At the DFT-r2SCAN level, the (011) surface of Ti4V3Mn5 in Amm2 shows a specific surface energy of 2.25 J/m2.
According to r²SCAN+U, the (101) surface of VO in Pmmn has a specific surface energy of 1.37 J/m2.
According to DFT-r2SCAN, the trigonal KVTeO6 (11-24) surface in P-31c has a specific surface energy of 0.39 J/m2.
At the DFT-r2SCAN level, the orthorhombic Cu4Se5S (021) surface in Pmmn shows a specific surface energy of 0.31 J/m2.
At the DFT-r2SCAN level, the spinel MgCr2O4 (331) surface shows a specific surface energy of 2.25 J/m2.
At the DFT-r2SCAN level, the trigonal Ba3SrRe2O9 (0001) surface in P-3m1 shows a specific surface energy of 0.96 J/m2.
At the r²SCAN+rVV10 level, the tetragonal BeCdSn2Sb4 (103) surface in I-42m shows a specific surface energy of 0.69 J/m2.
At the DFT-r2SCAN level, the (11-20) surface of Sc3Fe7B2 in R-3m shows a specific surface energy of 2.44 J/m2.
At the DFT-r2SCAN level, the orthorhombic Zr4BN (101) surface in Imma shows a specific surface energy of 1.93 J/m2.
According to DFT-r2SCAN, the hexagonal Ta2Fe3Ge (11-22) surface in P6_3/mmc has a specific surface energy of 2.58 J/m2.
According to DFT-r2SCAN, the orthorhombic LaBO3 (211) surface in Pnma has a specific surface energy of 0.88 J/m2.
At the DFT-PBEsol level, the rhombohedral Y3Rh4Hg (10-11) surface in R-3m shows a specific surface energy of 1.62 J/m2.
According to DFT-r2SCAN, the hexagonal CaAu2Zn3 (10-10) surface in P6/mmm has a specific surface energy of 0.99 J/m2.
According to DFT-r2SCAN, the (0001) surface of ZnTaO3 in P-31m has a specific surface energy of 0.72 J/m2.
At the r²SCAN+rVV10 level, the (101) surface of Ba5Sb2O2 in P4/mmm shows a specific surface energy of 0.61 J/m2.
According to r²SCAN+rVV10, the orthorhombic Hf2Sn (210) surface in Pnma has a specific surface energy of 1.76 J/m2.
According to DFT-r2SCAN, the rhombohedral Hf2ZrCo9 (10-14) surface in R-3m has a specific surface energy of 2.47 J/m2.
According to DFT-r2SCAN, the hexagonal Lu6PtBi2 (11-21) surface in P-62m has a specific surface energy of 1.06 J/m2.
According to DFT-r2SCAN, the (010) surface of Hf2ZrGaN in Cmcm has a specific surface energy of 2.22 J/m2.
At the r²SCAN+rVV10 level, the (100) surface of Ag2HgSnTe2Se2 in C2 shows a specific surface energy of 0.30 J/m2.
At the DFT-r2SCAN level, the (001) surface of DyMoO4Br in P-1 shows a specific surface energy of 0.50 J/m2.
At the DFT-r2SCAN level, the orthorhombic Ca3Pd2Ga2 (100) surface in Pbcm shows a specific surface energy of 0.82 J/m2.
At the r²SCAN+rVV10 level, the (11-20) surface of Ta7W in R-3m shows a specific surface energy of 3.00 J/m2.
At the r²SCAN+rVV10 level, the monoclinic SnTe5 (010) surface in P2/m shows a specific surface energy of 0.40 J/m2.